Crystal	Case	Functional	Remark	Site-averaged aa component of the Pb Born effective charge tensor [e]	Average Pb Born charge Z* parallel to b [e]	Average Born effective charge of Pb along the c axis [e]	Site-averaged aa component of the Ti Born effective charge tensor [e]	Average Ti Born charge Z* parallel to b [e]	Average Born effective charge of Ti along the c axis [e]
perovskite-phase PbTiO3	(111) thin film under +2% biaxial strain, SG Cm, pseudocubic a ≤ b ≤ c	PBEsol on r2SCAN+rVV10 geometries	not checked against measurements	3.72	3.72	3.43	5.96	5.96	5.50